Task: estimate the HSE06 hybrid DFT result for the V_{B} (q = 0) defect in a sheet of B₂S₂O₉ (52-atom host supercell) (remark: doubtful).
Answer: ionization potential 9.55 eV

Q: What does r2SCAN meta-GGA give for the (110) surface of Lu2Zr2O7 (C2/m) (16.3 Å film)?
A: The electron affinity is 2.87 eV.

Task: estimate the DFT (PBEsol) result for the N_{O} defect (next to 1 Cu) in CuBa₂O₃ (#71) (6.67% N doping).
Answer: density of states within about 0.4 eV of the Fermi level 0.233 states/eV per atom

Task: estimate the DD-r²SCANH result for 4H-SiC.
Answer: theoretical widest gap near the Fermi level 3.510 eV and theoretical gap between filled and empty levels 3.510 eV
As measured, it has a band gap of 3.28 eV (4H).

Task: estimate the r2SCAN meta-GGA result for the La_{Y} defect (next to 1 C, 2 P and 3 S) in Y₈CP₃S₄ (#166) (site fraction 1/16).
Answer: substitution energy 0.27 eV

Task: estimate the HISS+SOC result for the (100) surface plane of PdPt₂Ti₂ (#127) (10.9 Å thick film) (remark: doubtful: it includes the strain energy of another functional's geometry).
Answer: surface energy 2.56 J/m²

Q: What does r2SCAN meta-GGA give for the Y_{Ba} defect in ZrBaO₃ (#140) (site fraction 1/8)?
A: The lattice constant a is 5.919 Å, the lattice constant c is 8.424 Å and the change in volume per atom is -0.740 %.

Q: What does DFT (PBEsol) give for the (010) surface plane of AlGaInSb₃ (#38) (8.7 Å thick film)?
A: The surface energy is 0.49 J/m².